formula; space group; case; functional; electron affinity [eV]
YScN2; P4/mmm, #123; (110) surface, t_film = 7.0 Å; AM05; 2.76